Calculated properties

We ran DFT (PBE) on K2Ni3Se4 (Fddd) and found that its volume is 24 Å³/atom.

When NaFe2NbO6 (R3) is calculated with r2SCAN+U, the volume is 11 Å³/atom.

We ran DFT (PBE) on VO2 (Fd-3m) and found that its formation energy is -2.4 eV/atom. In the lab, V2O4 (P21/c) shows a formation enthalpy of -342 kcal/mol (298 K).

When GdBeGa (P-6m2) is calculated with DFT (r2SCAN), the shear modulus is 45.1 GPa and the Young's modulus is 113 GPa.

We ran DFT (r2SCAN) on Hf6CoBe2 (Immm) and found that its formation energy is 0.1 eV/atom.

We ran DFT (r2SCAN) on Cs2LiScF6 (Fm-3m) and found that its density is 4.44 g/cm³, its energy above competing phases is 36 meV/atom and its cohesive energy is 4.78 eV/atom.

When LuTh2Te7 (P21/m) (nonmagnetic calculation) is calculated with r2SCAN+rVV10, the density is 7.83 g/cm³, the cohesive energy is 4.74 eV/atom and the states at Fermi level is 0.096 per eV per atom.

When Ta3Re3SiB2 (P-62m) is calculated with DFT (r2SCAN), the bulk modulus is 306 GPa.

We ran DFT (r2SCAN) on Cs2FeCrS4 (Imm2) and found that its formation energy is -1.0 eV/atom.

When CaLa3CuSb4 (R3m) is calculated with DFT (PBE), the volume is 32 Å³/atom.

We ran DFT (r2SCAN) on L12 Mn3Ge (Pm-3m) and found that its volume is 14 Å³/atom.

We ran r2SCAN+U on Zn4FeScO7 (P3m1) and found that its largest atomic moment is 3.75 μB, its magnetisation is 0.00 T and its lead of parallel spins over the best other order is -240.9 meV per magnetic atom.